HSE06 on r2SCAN geometries gives an O atom (bonded to 1 In and 2 Ga; 3.44 Å from the defect) at an O vacancy holding one H (charge +1; as H on metal; the missing O was bonded to 3 In; nearest metals In at 2.0 Å, In at 2.1 Å, In at 2.4 Å, Ga at 3.1 Å and Zn at 3.3 Å) in In-Ga-Zn oxide (amorphous, 2:3:1 metal atomic ratio) (remark: such values missed their lab check; a learned potential made the glass) a ¹⁷O quadrupole coupling constant (C_Q) of 4.40 MHz.
HSE06 on r2SCAN geometries gives an O atom (bonded to 1 In and 3 Zn; 2.45 Å from the defect) at an O vacancy holding two H (charge +2; as one H on metal and a hydroxyl; the missing O was bonded to 1 In and 3 Zn; nearest metals Zn at 1.7 Å, In at 1.9 Å, Zn at 2.2 Å, Zn at 2.7 Å and In at 3.3 Å) in amorphous In-Zn mixed oxide with a molar In-to-Zn ratio of 1:2 (remark: such values missed their lab check; a learned potential made the glass) a ¹⁷O quadrupole coupling constant (C_Q) of -3.09 MHz.